Simulation summary

| crystal | case | method | remark | C_Q(⁶⁷Zn) [MHz] |
|---|---|---|---|---|
| amorphous Ga-Zn-O with Ga:Zn = 1:5 | Zn atom (bonded to 4 O at 1.91 to 2.28 Å), pristine, quenched model 6 | HSE06 on r²SCAN geometries | such values missed their lab check; a learned potential made the glass | 30.6 |